crystal, space group, system, theory, remark, result
CuI, F-43m, "shear plane (111), shear direction [1-10], remaining stresses zero", DFT-r2SCAN, -, shear component of the Cauchy stress at an imposed shear strain of 21% 2.05 GPa; shear component of the Cauchy stress at an imposed shear strain of 24.5% 2.25 GPa; shear component of the Cauchy stress at an imposed shear strain of 28% 2.40 GPa; shear component of the Cauchy stress at an imposed shear strain of 31.5% 2.52 GPa; shear component of the Cauchy stress at an imposed shear strain of 35% 2.61 GPa; shear component of the Cauchy stress at an imposed shear strain of 38.5% 2.65 GPa
Ge, Fd-3m, "ordered substitutional alloy with Ti occupying 1/16 of the Ge sites, charge-neutral Ge15Ti cell with F-43m symmetry, sheared on the (111) plane in the [11-2] direction, remaining stresses relaxed to zero", DFT-PBEsol, -, shear component of the Cauchy stress at an imposed shear strain of 12.2% 2.64 GPa
GaN, F-43m, "shear plane (111), shear direction [1-10], remaining stresses zero", DFT-PBEsol, -, shear component of the Cauchy stress at an imposed shear strain of 1.4% 1.07 GPa; shear component of the Cauchy stress at an imposed shear strain of 3.5% 2.66 GPa; shear component of the Cauchy stress at an imposed shear strain of 7% 5.20 GPa; shear component of the Cauchy stress at an imposed shear strain of 10.5% 7.50 GPa; shear component of the Cauchy stress at an imposed shear strain of 14% 9.50 GPa; shear component of the Cauchy stress at an imposed shear strain of 17.5% 11.2 GPa
MoP, P-6m2, "WC structure, sheared on the (0001) plane in the [2-1-10] direction, all other stresses zero", DFT-r2SCAN, -, shear component of the Cauchy stress at an imposed shear strain of 21% 26.1 GPa
WS2, P63/mmc, "2H polytype, in shear on (0001) along [1-100], other stresses relaxed", rev-vdW-DF2, -, shear component of the Cauchy stress at an imposed shear strain of 1.4% 0.23 GPa; shear component of the Cauchy stress at an imposed shear strain of 2.4% 0.38 GPa; shear component of the Cauchy stress at an imposed shear strain of 3% 0.44 GPa; shear component of the Cauchy stress at an imposed shear strain of 3.5% 0.51 GPa; shear component of the Cauchy stress at an imposed shear strain of 4.4% 0.57 GPa; shear component of the Cauchy stress at an imposed shear strain of 5.2% 0.59 GPa
Co, Fm-3m, "in shear on (111) along [11-2], other stresses relaxed", RPBE, past the first instability in PBEsol, shear component of the Cauchy stress at an imposed shear strain of 10.5% 3.88 GPa; shear component of the Cauchy stress at an imposed shear strain of 12.2% 3.97 GPa; shear component of the Cauchy stress at an imposed shear strain of 14% 4.03 GPa; shear component of the Cauchy stress at an imposed shear strain of 15.8% 3.94 GPa; shear component of the Cauchy stress at an imposed shear strain of 17.5% 3.69 GPa
CdSe, F-43m, "shear plane (111), shear direction [11-2], remaining stresses zero", DFT-PBEsol, -, shear component of the Cauchy stress at an imposed shear strain of 21% 1.49 GPa; shear component of the Cauchy stress at an imposed shear strain of 24.5% 1.60 GPa; shear component of the Cauchy stress at an imposed shear strain of 28% 1.70 GPa; shear component of the Cauchy stress at an imposed shear strain of 31.5% 1.78 GPa; shear component of the Cauchy stress at an imposed shear strain of 35% 1.85 GPa; shear component of the Cauchy stress at an imposed shear strain of 38.5% 1.92 GPa
GaP, F-43m, "in shear on (111) along [-1-12], other stresses relaxed", DFT-PBEsol, -, shear component of the Cauchy stress at an imposed shear strain of 1.4% 0.63 GPa; shear component of the Cauchy stress at an imposed shear strain of 3.5% 1.61 GPa; shear component of the Cauchy stress at an imposed shear strain of 7% 3.33 GPa; shear component of the Cauchy stress at an imposed shear strain of 10.5% 5.16 GPa; shear component of the Cauchy stress at an imposed shear strain of 14% 7.04 GPa; shear component of the Cauchy stress at an imposed shear strain of 17.5% 8.86 GPa
HfC, Fm-3m, "in shear on (111) along [11-2], other stresses relaxed", RPBE, past the first instability in r2SCAN, shear component of the Cauchy stress at an imposed shear strain of 21% 36.0 GPa; shear component of the Cauchy stress at an imposed shear strain of 24.5% 40.3 GPa; shear component of the Cauchy stress at an imposed shear strain of 28% 43.8 GPa; shear component of the Cauchy stress at an imposed shear strain of 31.5% 46.5 GPa; shear component of the Cauchy stress at an imposed shear strain of 35% 48.2 GPa; shear component of the Cauchy stress at an imposed shear strain of 38.5% 49.3 GPa
InAs, F-43m, "under a constant hydrostatic pressure of 4 GPa, in shear on (111) along [11-2], other stresses relaxed, stress and strain counted from the hydrostatic state", DFT-r2SCAN, -, shear component of the Cauchy stress at an imposed shear strain of 21% 2.75 GPa; shear component of the Cauchy stress at an imposed shear strain of 24.5% 2.92 GPa; shear component of the Cauchy stress at an imposed shear strain of 28% 3.04 GPa; shear component of the Cauchy stress at an imposed shear strain of 31.5% 3.07 GPa; shear component of the Cauchy stress at an imposed shear strain of 35% 3.01 GPa; shear component of the Cauchy stress at an imposed shear strain of 38.5% 2.89 GPa
ScAl3, Pm-3m, "L1₂, sheared along [110] on (001), normal and other shear stresses relaxed", RPBE, -, shear component of the Cauchy stress at an imposed shear strain of 1.4% 0.99 GPa; shear component of the Cauchy stress at an imposed shear strain of 3.5% 2.41 GPa; shear component of the Cauchy stress at an imposed shear strain of 7% 4.54 GPa; shear component of the Cauchy stress at an imposed shear strain of 10.5% 6.50 GPa; shear component of the Cauchy stress at an imposed shear strain of 14% 8.00 GPa; shear component of the Cauchy stress at an imposed shear strain of 17.5% 8.73 GPa
HfS2, P-3m1, "1T polytype, shearing of (0001) planes in the [-1100] direction, other stresses allowed to relax", optB88-vdW, "the indices depend on the axes' setting, which may be turned 180° about c from the usual one", shear component of the Cauchy stress at an imposed shear strain of 17.5% 0.75 GPa